First-principles data

borophosphosilicate glass with three B and two P to 14 Si (modelled as Si28B6P4O75), one H2O molecule, at one cell's bottleneck, in a ring of 6 Si, 3 B, 1 P and 10 O atoms, centred 1.98 Å from the nearest atom of the undisturbed glass, closest contact H to O 1.77 Å, at the transition state by r2SCAN+rVV10 (remark: the glass is a bond-switching model) => ω_harm of the guest (7th highest mode, fixed host) 300 cm-1, ω_harm of the guest (8th highest mode, fixed host) 150 cm-1
organosilica glass (SiCOH) with Si:CH3 = 3:2 (model composition Si27C18O45H54), one triplet O2 molecule, most stable site in a single supercell, center 2.82 Å from the nearest unperturbed host atom, shortest guest–host distance d(O–H) = 2.61 Å, static by r2SCAN+rVV10 (remark: the glass is a bond-switching model; the search can miss sites where the gas takes an electron or reacts) => highest harmonic frequency of the guest (host atoms fixed) 1630 cm-1, 2nd highest guest harmonic frequency in the frozen-host approximation 80 cm-1, harmonic vibrational frequency of the guest's 3rd highest mode with the glass atoms frozen 80 cm-1, ω_harm of the guest (4th highest mode, fixed host) 60 cm-1, ω_harm of the guest (5th highest mode, fixed host) 50 cm-1, ω_harm of the guest (6th highest mode, fixed host) 40 cm-1
a-HfSiO4, one He atom, most stable site in a single supercell, center 2.7 Å from the nearest unperturbed host atom, shortest guest–host distance d(He–O) = 2.72 Å, static by r2SCAN+rVV10 (remark: a learned potential made the glass) => highest harmonic frequency of the guest (host atoms fixed) 190 cm-1, 2nd highest guest harmonic frequency in the frozen-host approximation 100 cm-1, harmonic vibrational frequency of the guest's 3rd highest mode with the glass atoms frozen 60 cm-1
low-density amorphous SiO2 network, one H2 molecule, transition state with closest guest–host pair H···O at 2.15 Å, in one cell's bottleneck, bounded by a ring of 9 Si plus 9 O and centred 2.32 Å from the nearest atom of the glass without the guest by r2SCAN+rVV10 (remark: the glass is a bond-switching model) => highest harmonic frequency of the guest (host atoms fixed) 4440 cm-1, 2nd highest guest harmonic frequency in the frozen-host approximation 550 cm-1, harmonic vibrational frequency of the guest's 3rd highest mode with the glass atoms frozen 380 cm-1, ω_harm of the guest (4th highest mode, fixed host) 250 cm-1
amorphous Si4O5N2, one H2O molecule, at one cell's lowest site, centred 2.36 Å from the nearest atom of the undisturbed glass, closest contact H to O 1.34 Å, at rest by r2SCAN+rVV10 (remark: a learned potential made the glass; bonds of the glass change; for the intact gas, which may also react with the glass) => ω_harm of the guest (7th highest mode, fixed host) 650 cm-1, ω_harm of the guest (8th highest mode, fixed host) 310 cm-1, ω_harm of the guest (9th highest mode, fixed host) 260 cm-1
organosilica glass (SiCOH) with equimolar CH3 and Si (model composition Si22C22O33H66), one CO2 molecule, saddle point at a single cell's diffusion bottleneck, whose center is 0.97 Å from the closest atom of the guest-free glass, closest contact d(O–H) = 2.51 Å by r2SCAN+rVV10 (remark: the glass is a bond-switching model; a lower path may be missing) => ω_harm of the guest (7th highest mode, fixed host) 100 cm-1, ω_harm of the guest (8th highest mode, fixed host) 80 cm-1
amorphous carbon hydrogenated to 36 at.% H (model composition C96H54), one H2 molecule, saddle point at one cell's diffusion bottleneck, centred 1.87 Å from the closest atom of the pristine glass, with a shortest contact of 1.81 Å (H–H) by r2SCAN+rVV10 (remark: the glass is a bond-switching model) => highest harmonic frequency of the guest (host atoms fixed) 4410 cm-1, 2nd highest guest harmonic frequency in the frozen-host approximation 680 cm-1, harmonic vibrational frequency of the guest's 3rd highest mode with the glass atoms frozen 490 cm-1, ω_harm of the guest (4th highest mode, fixed host) 350 cm-1, ω_harm of the guest (5th highest mode, fixed host) 190 cm-1
amorphous Si46N32C26H28 (SiCN:H, [H] = 21 at.%), one Kr atom, most stable site in a single supercell, center 1.69 Å from the nearest unperturbed host atom, shortest guest–host distance d(Kr–H) = 2.55 Å, static by r2SCAN+rVV10 (remark: the glass is a bond-switching model; bonds of the glass change; counted from a lower form of the glass) => highest harmonic frequency of the guest (host atoms fixed) 80 cm-1, 2nd highest guest harmonic frequency in the frozen-host approximation 60 cm-1, harmonic vibrational frequency of the guest's 3rd highest mode with the glass atoms frozen 30 cm-1
amorphous ZrO2, one Ne atom, at one cell's lowest site, centred 2.28 Å from the nearest atom of the undisturbed glass, closest contact Ne to O 2.48 Å, at rest by r2SCAN+rVV10 (remark: a learned potential made the glass) => highest harmonic frequency of the guest (host atoms fixed) 210 cm-1, 2nd highest guest harmonic frequency in the frozen-host approximation 160 cm-1, harmonic vibrational frequency of the guest's 3rd highest mode with the glass atoms frozen 150 cm-1
hydrogenated amorphous silicon carbide (a-SiC:H, 42 at.% H, Si40C44H60 cell), one CH4 molecule, at one cell's bottleneck, in a ring of 10 Si and 10 C atoms, centred 1.29 Å from the nearest atom of the undisturbed glass, closest contact H to H 1.69 Å, at the transition state by r2SCAN+rVV10 (remark: the glass is a bond-switching model) => highest harmonic frequency of the guest (host atoms fixed) 3260 cm-1, 2nd highest guest harmonic frequency in the frozen-host approximation 3200 cm-1, harmonic vibrational frequency of the guest's 3rd highest mode with the glass atoms frozen 3180 cm-1, ω_harm of the guest (4th highest mode, fixed host) 3040 cm-1, ω_harm of the guest (5th highest mode, fixed host) 1560 cm-1, ω_harm of the guest (6th highest mode, fixed host) 1540 cm-1